Calculated properties

- CaAl2SnO6 (R3): hybrid DFT (HSE06) theoretical energy band gap 4.29 eV
- LiZn2AlSe4 (I-42m): optB88-vdW (remark: doubtful: it includes the strain energy of another functional's geometry) E_form -0.94 eV per atom
- LiK2BiBr6 (R3): DFT (PBEsol) density 4.006 g/cm³, mean nearest-neighbour (NN) spacing 2.846 Å, cell parameter a 7.694 Å, unit-cell parameter c 18.77 Å, avg. NN distance at the Br site (2 neighbors) 2.794 Å
- Cd3Be3S2Se4 (P3m1): B3LYP average volume per atom 22.6 Å3/atom
- GeSi11 (P-4m2): DFT (r2SCAN) E_form 0.00 eV per atom
- BaScCu2Si2 (P-3m1): DFT (r2SCAN) electronic density of states near the Fermi level (within about 0.2 eV) 0.365 states/eV per atom, unscreened plasma energy averaged over polarisation directions 3.245 eV, basal-plane Drude plasma energy ħω_p 3.582 eV, c-axis Drude plasma frequency 2.435 eV, directionally averaged resistivity–mean free path product 24.79 10⁻¹⁶ Ω m², in-plane ρ0 × λ (⊥ c) 21.51 10⁻¹⁶ Ω m²
- Sn3TeSeI2 (Cm): DFT (PBEsol) polycrystalline transverse sound velocity 1.360 km/s, ΘD (elastic) 138.3 K
- Fe2Pd (Cmmm): PBEsol+SOC electronic density of states near the Fermi level (within about 0.2 eV) 0.980 states/eV per atom, highest spin magnetic moment among all atomic sites 2.747 μB, maximum absolute site-resolved orbital moment m_orb 0.066 μB
- O (P42/mnm): r2SCAN+D3(BJ)+SOC net spin moment 1.00 μB per atom
- LiScSeTe (P3m1): DFT (PBEsol) orientationally averaged refractive index in the long-wavelength limit 2.901
- CrB-type YSi, -1.5% axial strain in the [010] direction: DFT (r2SCAN) lowest zone-centre optic mode frequency (negative when imaginary) 155.3 cm-1
- Ca2Pd3Si (R-3m), (11-20) biaxial strain, ε = +1%: optPBE-vdW average volume per atom 19.0 Å3/atom
- CdZn4Te5 (R3m): DFT (PBEsol) (remark: doubtful) direction-averaged optical dielectric constant 9.139, orientationally averaged refractive index in the long-wavelength limit 3.023
- Sn8PbGe (P4/m): DFT (PBEsol) (remark: doubtful: the cell and its end members may not have kept one structure) energy relative to the composition-weighted average of Sn4Pb and Sn4Ge in their I4/m forms 6.542 meV/atom
- Li2HgSe (Fm-3m): GW (G0W0 from HSE06) theoretical lowest direct bandgap 0.153 eV
- PbCd2S2Se (Cmc21): DD-r2SCANH theoretical energy band gap 3.04 eV
- hcp Cd (P63/mmc), -2.25% uniaxial strain along [11-20]: hybrid DFT (HSE06) (remark: doubtful) average Fermi velocity 12.04 10⁵ m/s
- BaSrPdAg (Amm2), (001)-plane biaxial strain: +2%, cell clamped out of plane: DFT (r2SCAN) mean nearest-neighbour (NN) spacing 3.095 Å, shortest Sr nearest-neighbour distance 3.258 Å, distance from strontium to the furthest atom in its first coordination sphere 3.566 Å
- Sr4SiGeO8 (F222): AK13 electron band mass 0.75 m_e
- Ca2IrGaN (P4/mmm): DFT (LDA) average volume per atom 17.9 Å3/atom
- ScAlN2 (P-4m2), 8 GPa: r2SCANh theoretical energy band gap 3.17 eV
- HgZn5Se6 (C222): r2SCANh theoretical lowest direct bandgap 1.856 eV
- InAgSSe (R-3m): DFT (r2SCAN) average volume per atom 23.2 Å3/atom
- PtPdAgZn (Pmmm): DFT (PBEsol) Poisson's ratio (Hill) 0.361, polycrystalline longitudinal elastic wave velocity vl 4.352 km/s, polycrystalline transverse sound velocity 2.027 km/s, ΘD (elastic) 276.8 K
- GeSnO3 (R-3c): GW (G0W0 from PBE) theoretical lowest direct bandgap 3.284 eV
- CuAlSnSe4 (I-4): hybrid DFT (HSE06) theoretical lowest direct bandgap 1.776 eV
- CsLiSnF6 (P312), on the lattice of CsLiTiF6: DFT (PBEsol) (remark: without LO-TO splitting) maximum zone-center phonon frequency (no LO-TO splitting) 554 cm-1
- LuAlO3 (P21/m): PET-OMAD-S (machine-learned potential) average volume per atom 13.1 Å3/atom
- CaZrGeO5 (C2/c): hybrid DFT (HSE06) theoretical lowest direct bandgap 5.687 eV
- HfSeH2 (R3m), (0001) biaxial strain, ε = -0.75%: vdW-DF3-opt1 elastic strain energy 1.405 meV/atom, mean in-plane stress σ∥ (positive = tensile) -2.322 GPa
- La2Ag3Cu (Cm): PET-OMat-S (machine-learned potential) modulus of rigidity (Hill average) 14.25 GPa, Young's modulus (Voigt–Reuss–Hill average) 39.53 GPa, Poisson's ratio (Hill) 0.387, polycrystalline longitudinal elastic wave velocity vl 3.149 km/s, polycrystalline transverse sound velocity 1.350 km/s, ΘD (elastic) 158.5 K
- Ca2OBrI (C2/m): DFT (r2SCAN) theoretical energy band gap 4.47 eV